Computed values

cubic Co3Mn [#221], constrained to the TiCo3 lattice by PBE => frequency of the lowest Γ-point optical mode (negative values denote imaginary frequencies) 164.0 cm^-1
Pd2TeSeS2, freestanding sheet by PBEsol (remark: doubtful) => CBM depth below vacuum 4.13 eV
hexagonal CrYGe3 [#194], nonmagnetic calculation by r2SCAN => average DOS within approximately ±0.2 eV of the Fermi level 0.608 states/eV per atom
Al2SnO5 [Cmcm], +1.6% biaxial strain in the (001) plane by MACE-MPA-0 (machine-learned potential) => strain energy 4.950 meV atom⁻¹, average in-plane stress (σxx + σyy)/2 (tensile > 0) 4.302 GPa